We ran DFT-PBEsol on tetragonal barium tungsten selenide (BaWSe₄) (I4₁/amd) ((001) plane strained biaxially by -1%) and found that its wavenumber of the lowest-lying optical phonon at the Brillouin zone centre (negative if imaginary) is -29.19 cm-1.

We ran DFT-PBEsol on orthorhombic rubidium lithium bromide (RbLiBr₂) (Immm) (under uniaxial strain of +1.5% in the [100] direction, other dimensions fixed) (remark: without LO-TO splitting) and found that its maximum zone-center phonon frequency (no LO-TO splitting) is 365 cm-1.